Calculated properties

| crystal | symmetry | case | theory | remark | result |
|---|---|---|---|---|---|
| wurtzite AlN | P63mc | osmium incorporated on the aluminum sublattice (Os_{Al}), net spin 1 μB at charge +2 and 0 μB at charge +1 | HISS | - | ΔQ in the one-dimensional configuration coordinate diagram (+2/+1) 1.52 amu^½ Å; largest shift in atomic position between the relaxed +2 and +1 charge states 0.09 Å |
| clean W(110) | - | band of the symmetric W-C stretch of C bonded to O, Ru and three W (mixed with the Ru-C stretch of C bonded to O, Ru and three W; one mode per cell) at the reacting site after the step Ru(dmbd)(CO)3 → Ru(dmbd)(CO)2* + CO* (dmbd = 2,3-dimethylbutadiene), 1.1 nm² cell | rev-vdW-DF2 | such values missed their lab check in r2SCAN+rVV10; the product may have lower forms | ν̃_harm 597 cm^-1 |
| Al2Ti | Cmmm | randomly placed Ti atoms on Al sites, 6.2 per 100 lattice sites, or 9% of the Al sites, begun with parallel moments | PBEsol | relaxed without spin | average local moment magnitude 0.00 μ_B; largest absolute magnetic moment on any atom 0.30 μ_B |
| added hydrogen atom in amorphous Cu60Zr40 | - | in one cell, at the most stable site, with nearby atoms Zr 2.03, Zr 2.05, Zr 2.10, Zr 2.10 Å away, without zero-point energy | r²SCAN | this method missed its lab check on diffusion barriers; a learned potential made the glass | energy of solution per solute atom at the most favorable site with respect to gas-phase H2 -0.90 eV |
| β-Si3N4(0001) surface with 6.0 NH2/nm² and 6.0 NH/nm² | - | reaction Si-N-H* + AlMe3 → Si-N-AlMe2* + CH4 (next cycle's ligand exchange; following N-H* + SiCl4 → N-SiCl3* + HCl and then N-SiCl3* + NH3 → N-SiCl2(NH2)* + HCl and then N-SiCl2(NH2)* + NH3 → N-SiCl(NH2)2* + HCl and then N-SiCl(NH2)2* + NH3 → N-Si(NH2)3* + HCl; the grafted Si is bonded to one NH of the surface), 1.50 nm² cell | r2SCAN+rVV10 | - | energy of the slab's highest occupied state with respect to vacuum after reaction and desorption of any gaseous byproduct -4.96 eV; energy of the slab's lowest unoccupied state relative to the vacuum level after reaction and removal of any gas-phase product -0.98 eV; Δμ⊥ per cell after the step vs. the surface before it (positive outward, any gas product removed) -0.52 e Å |
| rearranged form of fluorinated α-Al2O3(1-102), with terminal F and bridging F, after adsorbing 4.9 HF per nm² | - | 1.22 nm² cell | HSE06//r2SCAN+rVV10 | a rebuilt layer, which a real surface needn't reach | vacuum-level shift ΔE_vac from the unmodified surface, with the slab-interior potential as reference 0.14 eV |
| amorphous SiBCN with 8 at.% H (Si28B24N54C8H10 model) | - | reaction B-N + HBr → B-Br + H-N of one molecule with one B-N bond, at one 1.45 Å bond picked for a low transition state, with the attacked B bonded to 3 N, and the leaving N to 1 H and 2 B at angles of 104° and 118° to the bond | r2SCAN+rVV10 | this method missed its lab check on reaction energies; the glass is a bond-switching model; this glass's gap and easiest reactions may be those of defects; the molecule splits at another bond first; the attacked bond doesn't fully break | reaction energy relative to the gas-phase molecule and the pristine glass (negative = exothermic) -1.61 eV |
| ZrO2(-111) (monoclinic, hydroxylated, bridging OH at 4.5 nm⁻²) | - | surface O atom (bonded to 3 Zr, and to Si of the adsorbate; 0.8 Å below the adsorbate-free surface's top heavy atom) beside intact adsorbed SiHCl3, coverage 0.75 per nm² | PBEsol ΔSCF on r2SCAN+rVV10 geometries | its lab check passed, but had no case like this; at best metastable, as a reacted form is lower; a bond of the surface opens | binding energy Eb of the oxygen 1s level with respect to the vacuum level of the surface without adsorbates (calibrated to one measured line) 535.40 eV; XPS chemical shift of O 1s from the substrate component 0.57 eV |
| α-cristobalite SiO2(101) with 4.9 single silanols per nm² | - | band of the bend of OH bonded to Hf and Si (one mode per cell) at the reacting site before the step O-HfBr3* + NH3 → O-HfBr2(NH2)* + HBr (earlier: HfBr4 binds at O-H and loses Br as HBr), 1.6 nm² cell | PBEsol | not checked against measurements | IR intensity per cell from the dynamic dipole normal to the surface 79 km/mol |
| amorphous InGaZnO4 surface at a coverage of 6.9 OH per nm² | - | C atom (in C4H12N2Zr; bonded to 3 H and N; one of 4 alike) of the adsorbed product of the step O-H* + O-Zr(NMe2)3* → (O)2Zr(NMe2)2* + HNMe2 (earlier: Zr(NMe2)4 binds at O-H and loses NMe2 as HNMe2), coverage 0.86 per nm² | r2SCAN ΔSCF on r2SCAN+rVV10 geometries | its lab check passed, but had no case like this; one small patch, and a learned potential made the glass; the surface is metastable, as it has a lower form; the product may have lower forms | binding energy Eb of the carbon 1s level with respect to the vacuum level of the surface without adsorbates (calibrated to one measured line) 290.08 eV |
| NiSi2 | Fm-3m | Cu impurity, rich limits set by the pure elements or spontaneous vacancies, ignoring other compounds | optB86b-vdW on r2SCAN geometries | the same calculation in r2SCAN missed its lab check | equilibrium activation energy Q for diffusion via Si vacancies in the Ni-rich limit, measured from its lowest-energy site 1.71 eV; equilibrium activation energy Q for diffusion via Si vacancies in the Si-rich limit, measured from its lowest-energy site 2.20 eV |
| splitting of the B–O bond of B(OH)2-OSi(OH)3 (a molecular model of borosilicate glass) on reaction with HF in water | - | 2 further explicit waters, etchant at 1 mol/L, an alternative to the lowest path found, associative path | r2SCAN-D4/SMD//B3LYP-D4 | this method missed its lab check | Gibbs free energy of activation ΔG‡ at 25 °C for the greatest climb from the reactants or any previously reached minimum 47.3 kJ/mol |
| amorphous phase of In-Ga-Zn-O with 1:4:1 cation stoichiometry | - | O atom (neighbours Ga at 1.89 Å (which has 4 O), Ga at 1.93 Å (4 O), Ga at 1.95 Å (4 O); 2.32 Å from the defect) at an O vacancy with one H 2.5 Å away (charge +1; as H on metal; the missing O was bonded to 3 Ga; the metals nearest to the vacant site are Ga at 1.8 Å, Ga at 2.2 Å, Ga at 2.3 Å, Zn at 2.8 Å and Ga at 3.1 Å) | LAK on r2SCAN geometries | such values missed their lab check; a learned potential made the glass | C_Q(¹⁷O) 6.39 MHz; quadrupolar asymmetry parameter ηQ 0.14 |
| cubic Y2O3 | Ia-3 | Ca on Y's site next to F on O's site, charge -1, spin 1/2, on the Y site with 6 O at a mean 2.28 Å, about C1 symmetry, nucleus: Y with 6 O at 2.27 to 2.34 Å, 3.83 Å from the atom with the most spin | DD-PBE0 on HSE06 geometries | - | net spin within the atom's Voronoi cell 0.114 electrons |
| conversion of aqueous [Sc(C5H7O2)(H2O)5]²⁺ to [Sc(C5H7O2)(OH)(H2O)3]⁺ and H⁺ accompanied by loss of one H2O | - | ligand, in any protonation state: acetylacetonate | r2SCAN-D4/SMD//B3LYP-D4 with 12 explicit outer waters | the same calculation in ωB97M-V/SMD missed its lab check; the method's mean absolute error on like measurements is 2.6 log units | ionisation constant pKa at 25 °C -0.2 |
| diamond-cubic Ge | - | defect pair of a substitutional boron atom and a substitutional sulfur atom (B_{Ge}–S_{Ge}), at the measured lattice, charge 0, spin 1/2, about Cs symmetry, nucleus: B with 1 S at 2.01 Å and 3 Ge at 2.13 to 2.18 Å, part of the defect, 4.16 Å from the atom with the most spin | HSE06 | in a test radical the isotropic part was over 25% off the all-electron value | isotropic ¹¹B hyperfine coupling constant -1.20 MHz; dipolar hyperfine coupling T of ¹¹B (A∥ = a_iso + 2T) 1.03 MHz |
| stibnite Sb2S3 | - | tantalum incorporated on the antimony sublattice (Ta_{Sb}), on the 4c site with 5 S neighbours at a mean 2.70 Å | r2SCAN+rVV10 | - | Ta–S nearest-neighbour bond length for charge +2 2.36 Å; Ta displacement from the ideal lattice site, charge state +2 0.25 Å; Ta–S nearest-neighbour bond length for charge +1 2.44 Å; Ta displacement from the ideal lattice site, charge state +1 0.24 Å; Ta–S nearest-neighbour bond length for charge -1 2.37 Å; Ta displacement from the ideal lattice site, charge state -1 0.27 Å |
| amorphous In-Zn oxide (In:Zn = 1:3) | - | O atom (bonded to 2 In and 2 Zn; 3.91 Å from the defect) at an O vacancy with one H 3.9 Å away (charge -1; as H on metal; the missing O was bonded to 1 In and 3 Zn; the metals nearest to the vacant site are Zn at 1.5 Å, Zn at 1.7 Å, Zn at 1.8 Å, Zn at 2.6 Å and Zn at 2.9 Å) | r²SCAN | such values missed their lab check; a learned potential made the glass; metals trap two of the electrons, and in HSE06 such forms are almost never as stable as charge +1; the sign means little, as η is near 1 | C_Q(¹⁷O) -2.15 MHz; quadrupolar asymmetry parameter ηQ 0.96 |
| surface step Ir(acac)3* + H* → Ir(acac)2* + Hacac* on the iridium (100) surface | - | Hacac: acetylacetone (enol), acac: acetylacetonate | r2SCAN+rVV10//rev-vdW-DF2 | this method puts whole depositions too far uphill | reaction energy relative to isolated adsorbed species, without coadsorbate interactions -2.37 eV |
| gaseous Fe(C2Me2)(CO)4 | - | name: (2-butyne)tetracarbonyliron | binary-encounter-Bethe (BEB) theory on Hartree-Fock orbitals with an ωB97M-V threshold | not checked against measurements; its ionization threshold is unsure | maximum of the total ionization cross section σ_ion(E) for electron collisions 22.0 Å²; position of the maximum in the electron ionisation cross-section 92 eV |
| amorphous In-Ga oxide (In:Ga = 3:1) | - | O atom (bonded to 2 In and 2 Ga at 1.98 to 2.24 Å), defect-free, quenched sample 7 | LAK on r2SCAN geometries | such values missed their lab check; a learned potential made the glass | C_Q(¹⁷O) -2.57 MHz |
| In-site-doped InP (F-43m) with 6.1×10²⁰ Zr atoms per cm³ (3.12% of that sublattice) | - | periodic array of neutral dopants, at the undoped r2SCAN+rVV10 lattice, site symmetry -42m, no spin-orbit coupling | LAK on r2SCAN geometries | not checked against measurements; another form is close in energy, and other methods may prefer it | projection of the CBM state onto Zr 0.2 %; CB edge exchange splitting (minority spin minus majority spin) 0.006 eV |
| C on Si's site near the interface of nitrided SiO2 on the polar faces of 4H-SiC | - | 1.1 Å into the 4H-SiC from interface 2, the C face, (000-1), of 4H-SiC against nitrided SiO2, at a site bonded to 2 C + 2 N | r²SCAN | one site in one model; shallow levels aren't counted; includes a wider rearrangement of the stack; its rebonding leaves an atom further out short of a bond | lowest-formation-energy charge state with the Fermi level at the valence band edge of 4H-SiC 2 e; stable charge state at the CBM of 4H-SiC -2 e |
| amorphous ternary oxide containing gallium and zinc in a mole ratio of 1 to 5 | - | Zn atom (bonded to 4 O; 2.78 Å from the defect) at interstitial H (charge -1; as a hydroxyl; nearest metals Ga at 2.4 Å, Zn at 2.6 Å, Zn at 2.7 Å, Zn at 2.8 Å and Zn at 2.8 Å) | r²SCAN | not checked against measurements; a learned potential made the glass; metals trap two of the electrons, and in HSE06 such forms are almost never as stable as charge +1; includes a lasting rearrangement of the glass; without the cell's charged background, about 0.2 eV higher per unit of positive charge; with the core hole its sign may differ | initial-state Zn 1s core-level shift (CLS) from the mean Zn binding energy in the defect-free film 0.40 eV; change in the atom's initial-state Zn 1s binding energy on introducing the defect 0.17 eV |
| Si(100)-2×1 fully terminated by H–Si–Si–H dimers | - | reaction Si-H* + Ge2H6 → Si-GeH3* + GeH4 (ligand exchange on a hydrogen-ended surface; GeH3 = germyl), 1.18 nm² cell | r2SCAN+rVV10 | its k-points omit Γ, so the gap may be too wide | energy of the slab's lowest unoccupied state relative to the vacuum level after reaction and removal of any gas-phase product -3.74 eV |
| Ga on Si's site near the interface of SiO2 on the polar faces of Al0.25Ga0.75N | - | 2.3 Å into the amorphous SiO2 from interface 1, the metal face, (0001), of Al0.25Ga0.75N against SiO2, at a site bonded to 4 O | HISS | one site in one model; includes a wider rearrangement of the stack; involves a charge at which the stack's own anions bond to each other; not converged with the cell's size; the same calculation in HSE06 missed its lab check | effective electron correlation energy, U_eff, of the defect in charge state 0 -0.17 eV |
| rock salt ZnO with Al on 12.5% of the cation sites and compensating vacancies on 6.25% of the cation sites | - | stress-free, one quasi-random Zn39Al6O48 cell | r²SCAN | - | a 4.230 Å |
| (NH2 + H)/GaN(10-10) at full coverage (one NH2 atop each surface Ga, one H atop each surface N) | - | gain peak (mostly the bend of NH bonded to Ga and Si) in the infrared difference spectrum (after less before, reacting groups only, field normal to the surface, 20 cm-1 line width) of the step N-H* + SiMe3(NMe2) → N-SiMe3* + HNMe2, 1.0 nm² cell | r2SCAN+rVV10 | the product may have lower forms | ν̃_harm 1179 cm^-1 |
| 4H-SiC | P63mc | defect pair of phosphorus incorporated on the carbon sublattice and interstitial oxygen (P_{C}–O_{i}), 4H polytype, charge 0, spin 1/2, on the quasi-cubic site of C, about C1 symmetry, nucleus: C with 4 Si at 1.86 to 1.90 Å, 5.4 Å from the atom with the most spin | DD-PBE0 on HSE06 geometries | this charge is never the stable one; probably depends on the cell's size; sensitive to the k-mesh; rough, as it's sensitive to the k-mesh | ¹³C Fermi contact term a 40.5 MHz; axial component b of the carbon-13 hyperfine tensor (A∥ = a + 2b) 0.81 MHz |
| proton dissociation step [Bi(C2H5NO2)(OH)(H2O)3]^2+ <=> [Bi(C2H4NO2)(OH)(H2O)3]^+ + H^+ in water | - | ligand, in any protonation state: glycinate | DLPNO-CCSD(T)/CBS//B3LYP-D4 plus ωB97M-V/SMD solvation with no outer waters and a literature proton hydration energy | the same calculation in ωB97M-V/SMD missed its lab check; the method's mean absolute error on like measurements is 4.4 log units | ionisation constant pKa at 25 °C 0.3 |
| single manganese atom substituted into the copper lattice 5.4 Å beneath the (100) face | - | - | r2SCAN+rVV10 on rescaled rev-vdW-DF2 geometries | the same calculation in rev-vdW-DF2 missed its lab check on pure metals | energy of substituting a free manganese atom for copper, with the removed atom going to solid copper -3.36 eV |
| gaseous WO2(NEt2)2 | - | name: bis(diethylamido)dioxotungsten | ωB97M-V//ωB97X-D3(BJ) | - | N 2p component of the MO emptied upon vertical ionization 74 %; C 2p component of the MO emptied upon vertical ionization 11 %; H 1s component of the MO emptied upon vertical ionization 7 %; O 2p component of the MO emptied upon vertical ionization 4 %; RMS radius of the vertically ionized orbital 2.3 Å |